Cl diffusion along the (11-21)[1-100] symmetric tilt grain boundary in hcp Ru / GGA-PBEsol (remark: the same calculation in r2SCAN missed its lab check) / activation energy for migration of the Cl–vacancy pair on Ru sites along [1-100] 2.22 eV / activation energy for migration of the Cl–vacancy pair on Ru sites along [11-2-6] 2.32 eV / Cl interstitial(cy) migration barrier along [1-100] 0.83 eV / Cl interstitial(cy) migration barrier along [11-2-6] 0.95 eV